Relaxed structures from a DFT study of an adlayer of CN on Al/Ru-terminated RuAl(110)

They can include metastable forms and reference structures, such as a clean host or a free molecule. Learned potentials proposed many of the starting structures, and made any amorphous part.

A slab (Al32C12N12Ru32), relaxed in rev-vdW-DF2 with the first 32 atoms held:
88
Lattice="10.3674 0 0 -3.4558 9.7744 0 0 0 22.5" pbc="T T F"
Ru 0.864 1.222 6
Al 3.456 1.222 6
Ru 6.048 1.222 6
Al 8.639 1.222 6
Al 0 3.665 6
Ru 2.592 3.665 6
Al 5.184 3.665 6
Ru 7.776 3.665 6
Ru -0.864 6.109 6
Al 1.728 6.109 6
Ru 4.32 6.109 6
Al 6.912 6.109 6
Al -1.728 8.553 6
Ru 0.864 8.553 6
Al 3.456 8.553 6
Ru 6.048 8.553 6
Al 0 0 8.116
Ru 2.592 0 8.116
Al 5.184 0 8.116
Ru 7.776 0 8.116
Ru -0.864 2.444 8.116
Al 1.728 2.444 8.116
Ru 4.32 2.444 8.116
Al 6.912 2.444 8.116
Al -1.728 4.887 8.116
Ru 0.864 4.887 8.116
Al 3.456 4.887 8.116
Ru 6.048 4.887 8.116
Ru -2.592 7.331 8.116
Al 0 7.331 8.116
Ru 2.592 7.331 8.116
Al 5.184 7.331 8.116
Ru 0.886 1.214 10.174
Al 3.476 1.199 10.207
Al 8.63 1.244 10.204
Al -0.02 3.666 10.214
Ru 2.588 3.688 10.184
Al 5.206 3.662 10.18
Al 1.705 6.141 10.202
Ru 4.334 6.109 10.167
Al 6.937 6.092 10.197
Al -1.707 8.535 10.219
Al 3.435 8.553 10.222
Ru 6.037 8.567 10.19
Ru 6.044 1.216 10.318
Ru 7.772 3.667 10.299
Ru -0.87 6.089 10.304
Ru 0.856 8.56 10.305
Al 1.686 2.484 12.103
Al 3.407 4.953 12.107
Al 5.149 7.35 12.108
Al -3.43 9.773 12.123
Al 6.829 2.513 12.256
Al -0.057 7.341 12.273
Al 1.869 9.656 12.324
Ru -0.778 2.355 12.379
Al -1.676 4.821 12.352
Ru 2.656 7.245 12.421
Ru 2.547 0.026 12.492
Ru 4.195 2.549 12.483
Ru 5.987 4.912 12.549
Ru 7.642 7.319 12.454
Ru 0.814 4.9 12.706
Ru 4.336 9.763 12.724
C 4.14 1.037 13.671
C 0.492 1.631 13.7
C 8.051 1.63 13.72
C 2.957 3.499 13.719
C 3.935 6.525 13.714
C 6.47 8.278 13.713
C 7.4 5.582 13.883
C 1.136 6.506 13.87
C -1.367 8.206 13.87
C 5.532 3.449 13.966
N 1.462 1.14 14.204
N 8.053 2.739 14.195
N 0.837 9.736 14.188
N 4.833 6.043 14.338
C -0.116 4.402 14.405
N 5.923 9.121 14.361
N 2.402 4.246 14.461
C 3.41 9.502 14.489
N 1.477 7.195 14.78
N 7.71 5.604 15.029
N -1.248 8.067 15.041
N 5.532 3.134 15.113
N -0.336 4.1 15.515
N 3.166 9.473 15.633

A slab (Al32C12N12Ru32), relaxed in rev-vdW-DF2 with the first 32 atoms held:
88
Lattice="10.3674 0 0 -3.4558 9.7744 0 0 0 22.5" pbc="T T F"
Ru 0.864 1.222 6
Al 3.456 1.222 6
Ru 6.048 1.222 6
Al 8.639 1.222 6
Al 0 3.665 6
Ru 2.592 3.665 6
Al 5.184 3.665 6
Ru 7.776 3.665 6
Ru -0.864 6.109 6
Al 1.728 6.109 6
Ru 4.32 6.109 6
Al 6.912 6.109 6
Al -1.728 8.553 6
Ru 0.864 8.553 6
Al 3.456 8.553 6
Ru 6.048 8.553 6
Al 0 0 8.116
Ru 2.592 0 8.116
Al 5.184 0 8.116
Ru 7.776 0 8.116
Ru -0.864 2.444 8.116
Al 1.728 2.444 8.116
Ru 4.32 2.444 8.116
Al 6.912 2.444 8.116
Al -1.728 4.887 8.116
Ru 0.864 4.887 8.116
Al 3.456 4.887 8.116
Ru 6.048 4.887 8.116
Ru -2.592 7.331 8.116
Al 0 7.331 8.116
Ru 2.592 7.331 8.116
Al 5.184 7.331 8.116
Ru 0.857 1.227 10.139
Al 3.466 1.205 10.214
Al 8.614 1.239 10.22
Al -0.01 3.681 10.215
Ru 2.597 3.677 10.191
Al 5.209 3.662 10.219
Al 1.695 6.128 10.207
Ru 4.318 6.1 10.157
Al 6.925 6.073 10.232
Ru 6.036 8.543 10.178
Al -1.718 8.552 10.204
Al 3.433 8.57 10.204
Ru 6.044 1.225 10.336
Ru 7.791 3.664 10.3
Ru -0.873 6.108 10.341
Ru 0.861 8.565 10.305
Al 1.697 2.478 12.087
Al 3.484 4.889 12.127
Al 5.158 7.32 12.093
Al 6.881 9.753 12.075
Al 6.782 2.562 12.317
Ru 2.641 7.272 12.342
Al -0.165 7.486 12.3
Ru 2.433 0.118 12.398
Ru -0.768 2.36 12.352
Al -1.648 4.808 12.383
Ru 5.99 4.946 12.42
Al 1.759 9.747 12.375
Ru 4.26 2.471 12.611
Ru 0.876 4.851 12.649
Ru 7.701 7.37 12.617
Ru 4.319 9.722 12.643
C 1.152 0.986 13.646
C 8.111 1.571 13.63
C 1.12 6.504 13.643
C 3.834 6.504 13.662
C 3.857 0.903 13.842
C 2.963 3.444 13.765
C 7.414 5.766 13.797
C 6.368 8.297 13.768
N 7.992 2.71 14.037
N 4.721 5.776 14.014
N 0.94 7.624 14.067
C 3.105 9.491 14.231
N 0.372 1.635 14.283
C 5.282 2.799 14.327
C -0.261 4.58 14.28
C -1.729 7.717 14.379
N 2.282 4.124 14.466
N 5.641 8.915 14.48
N 7.181 5.079 14.745
N 3.494 0.351 14.832
N 2.736 9.382 15.339
N -0.589 4.497 15.402
N 5.552 2.848 15.464
N -1.49 7.798 15.522

A slab (Al32C14N14Ru32), relaxed in rev-vdW-DF2 with the first 32 atoms held:
92
Lattice="10.3674 0 0 -3.4558 9.7744 0 0 0 22.5" pbc="T T F"
Ru 0.864 1.222 6
Al 3.456 1.222 6
Ru 6.048 1.222 6
Al 8.639 1.222 6
Al 0 3.665 6
Ru 2.592 3.665 6
Al 5.184 3.665 6
Ru 7.776 3.665 6
Ru -0.864 6.109 6
Al 1.728 6.109 6
Ru 4.32 6.109 6
Al 6.912 6.109 6
Al -1.728 8.553 6
Ru 0.864 8.553 6
Al 3.456 8.553 6
Ru 6.048 8.553 6
Al 0 0 8.116
Ru 2.592 0 8.116
Al 5.184 0 8.116
Ru 7.776 0 8.116
Ru -0.864 2.444 8.116
Al 1.728 2.444 8.116
Ru 4.32 2.444 8.116
Al 6.912 2.444 8.116
Al -1.728 4.887 8.116
Ru 0.864 4.887 8.116
Al 3.456 4.887 8.116
Ru 6.048 4.887 8.116
Ru -2.592 7.331 8.116
Al 0 7.331 8.116
Ru 2.592 7.331 8.116
Al 5.184 7.331 8.116
Al -1.765 8.518 10.137
Al 8.63 1.245 10.179
Al 3.463 1.272 10.192
Ru 6.029 1.258 10.249
Al 0.015 3.663 10.22
Ru -0.825 6.098 10.223
Al 1.751 6.12 10.234
Ru 4.323 6.099 10.239
Al 6.914 6.097 10.187
Ru 0.831 8.55 10.215
Al 3.417 8.54 10.203
Ru 6.042 8.604 10.188
Ru 0.845 1.25 10.3
Ru 7.77 3.634 10.275
Ru 2.579 3.666 10.303
Al 5.184 3.677 10.275
Al -1.665 4.847 12.131
Al 5.234 7.415 12.151
Al 1.619 9.75 12.202
Ru 7.778 0.021 12.286
Al 3.44 4.885 12.271
Al -0.045 7.331 12.288
Ru 7.77 7.254 12.306
Ru -0.913 9.706 12.264
Al 1.828 2.445 12.369
Al 6.964 2.509 12.404
Ru 2.608 7.367 12.421
Al 6.819 9.635 12.408
Ru -0.744 2.406 12.491
Ru 4.37 2.436 12.557
Ru 6.03 4.931 12.566
Ru 0.893 4.962 12.729
C 3.936 6.727 13.649
C 6.52 0.62 13.65
C 7.748 5.859 13.686
C 1.409 0.601 13.855
N 5.405 1.107 13.928
C 0.026 3.674 13.893
N 0.263 1.153 13.951
N 5.025 6.315 13.958
N 6.995 8.178 13.996
N 2.895 2.512 14.072
C 5.288 3.689 14.053
N 1.635 8.183 14.064
N 7.904 2.554 14.213
C 0.006 6.09 14.151
C -0.932 9.637 14.242
C 2.153 5.076 14.3
C 4.187 9.636 14.383
N 7.571 5.167 14.641
C 8.861 2.913 14.814
C 0.842 8.654 14.796
N -0.394 3.55 15.132
N 5.288 3.633 15.238
N -0.397 6.498 15.175
C 6.818 8.277 15.173
C 2.767 2.487 15.265
N -0.208 9.271 15.269
N 2.636 5.258 15.354
N 4.427 9.337 15.507

A slab (Al32C14N14Ru32), relaxed in rev-vdW-DF2 with the first 32 atoms held:
92
Lattice="10.3674 0 0 -3.4558 9.7744 0 0 0 22.5" pbc="T T F"
Ru 0.864 1.222 6
Al 3.456 1.222 6
Ru 6.048 1.222 6
Al 8.639 1.222 6
Al 0 3.665 6
Ru 2.592 3.665 6
Al 5.184 3.665 6
Ru 7.776 3.665 6
Ru -0.864 6.109 6
Al 1.728 6.109 6
Ru 4.32 6.109 6
Al 6.912 6.109 6
Al -1.728 8.553 6
Ru 0.864 8.553 6
Al 3.456 8.553 6
Ru 6.048 8.553 6
Al 0 0 8.116
Ru 2.592 0 8.116
Al 5.184 0 8.116
Ru 7.776 0 8.116
Ru -0.864 2.444 8.116
Al 1.728 2.444 8.116
Ru 4.32 2.444 8.116
Al 6.912 2.444 8.116
Al -1.728 4.887 8.116
Ru 0.864 4.887 8.116
Al 3.456 4.887 8.116
Ru 6.048 4.887 8.116
Ru -2.592 7.331 8.116
Al 0 7.331 8.116
Ru 2.592 7.331 8.116
Al 5.184 7.331 8.116
Ru 0.85 1.244 10.243
Al 3.451 1.222 10.208
Al 8.617 1.231 10.207
Al 0.016 3.668 10.225
Al 5.186 3.67 10.234
Al 1.727 6.1 10.191
Ru 4.331 6.122 10.235
Al 6.935 6.113 10.17
Al -1.743 8.538 10.184
Ru 0.847 8.541 10.23
Ru 6.03 8.549 10.213
Al 3.434 8.582 10.181
Ru 6.045 1.234 10.293
Ru 2.603 3.657 10.274
Ru 7.772 3.657 10.265
Ru -0.846 6.119 10.25
Al -1.597 4.76 12.175
Al 3.474 4.895 12.191
Al 6.824 9.664 12.208
Al 6.861 2.521 12.259
Al 1.722 2.556 12.316
Ru 2.572 7.281 12.321
Al -0.041 7.376 12.349
Al 5.103 7.431 12.295
Ru -0.885 9.705 12.337
Al 1.668 9.739 12.259
Ru 6.179 5.252 12.447
Ru -0.791 2.359 12.474
Ru -2.565 7.359 12.466
Ru 7.769 0.005 12.645
Ru 4.194 2.173 12.558
Ru 0.834 5.023 12.653
C 1.283 0.668 13.544
C 5.658 3.457 13.533
N 4.617 4.111 13.48
N 7.92 1.856 13.736
C 7.911 5.853 13.708
C 2.946 8.893 13.739
C 2.638 5.97 13.806
N 0.213 1.061 13.948
N 2.685 2.606 14.014
C -0.025 3.722 14.01
C 0.064 6.193 14.129
C 5.414 6.28 14.066
C 4.994 1.459 14.267
N 7.817 4.816 14.302
N -2.763 8.025 14.333
C -0.436 9.408 14.265
N 2.072 8.385 14.393
C 5.032 9.277 14.47
N 2.402 5.31 14.767
C 7.914 2.077 14.948
C 2.64 2.655 15.217
N -0.202 3.493 15.162
N 5.12 6.445 15.19
N -0.199 6.624 15.19
N 5.477 1.36 15.334
N -0.397 9.406 15.442
C -2.705 8.18 15.516
N 5.151 9.269 15.636

A slab (Al32C14N14Ru32), relaxed in rev-vdW-DF2 with the first 32 atoms held:
92
Lattice="10.3674 0 0 -3.4558 9.7744 0 0 0 22.5" pbc="T T F"
Ru 0.864 1.222 6
Al 3.456 1.222 6
Ru 6.048 1.222 6
Al 8.639 1.222 6
Al 0 3.665 6
Ru 2.592 3.665 6
Al 5.184 3.665 6
Ru 7.776 3.665 6
Ru -0.864 6.109 6
Al 1.728 6.109 6
Ru 4.32 6.109 6
Al 6.912 6.109 6
Al -1.728 8.553 6
Ru 0.864 8.553 6
Al 3.456 8.553 6
Ru 6.048 8.553 6
Al 0 0 8.116
Ru 2.592 0 8.116
Al 5.184 0 8.116
Ru 7.776 0 8.116
Ru -0.864 2.444 8.116
Al 1.728 2.444 8.116
Ru 4.32 2.444 8.116
Al 6.912 2.444 8.116
Al -1.728 4.887 8.116
Ru 0.864 4.887 8.116
Al 3.456 4.887 8.116
Ru 6.048 4.887 8.116
Ru -2.592 7.331 8.116
Al 0 7.331 8.116
Ru 2.592 7.331 8.116
Al 5.184 7.331 8.116
Al -1.739 8.563 10.142
Al 3.445 8.563 10.143
Al 3.453 1.236 10.206
Al 8.637 1.236 10.206
Ru 0.855 1.266 10.245
Ru 6.039 1.266 10.245
Al 0.015 3.678 10.237
Al 5.199 3.678 10.237
Al 1.738 6.071 10.2
Al 6.922 6.071 10.2
Ru 0.853 8.506 10.21
Ru 6.037 8.506 10.21
Ru 2.602 3.666 10.282
Ru 7.785 3.666 10.282
Ru -0.855 6.135 10.269
Ru 4.329 6.135 10.27
Al 4.989 0.002 12.187
Al 10.173 0.002 12.187
Al -1.617 4.803 12.223
Al 3.567 4.803 12.223
Ru -0.934 9.734 12.288
Ru 4.249 9.735 12.287
Al 1.811 2.524 12.361
Al 6.994 2.524 12.361
Al -0.105 7.4 12.407
Al 5.079 7.4 12.408
Ru 2.519 7.457 12.359
Ru 7.702 7.458 12.359
Ru -0.792 2.445 12.521
Ru 4.392 2.444 12.521
Ru 0.847 5.022 12.586
Ru 6.031 5.022 12.585
C 1.241 0.651 13.544
C 6.425 0.651 13.544
C 2.562 6.018 13.578
C 7.746 6.019 13.578
N 0.203 1.084 13.968
N 5.386 1.084 13.969
N 2.89 2.462 14.003
N 8.074 2.461 14.003
C 0.164 3.692 14.022
C 5.347 3.692 14.022
C 0.081 6.118 14.102
C 5.264 6.117 14.102
C -0.224 9.329 14.119
C 4.96 9.328 14.118
N 2.712 4.984 14.18
N 7.896 4.984 14.179
N -2.789 8.026 14.309
N 2.394 8.026 14.309
C 2.898 2.398 15.203
C 8.083 2.398 15.203
N 0.153 3.54 15.2
N 5.338 3.539 15.199
N 5.002 6.55 15.163
N -0.181 6.55 15.163
N -0.057 9.328 15.281
N 5.127 9.328 15.28
C -2.728 8.137 15.497
C 2.455 8.138 15.496
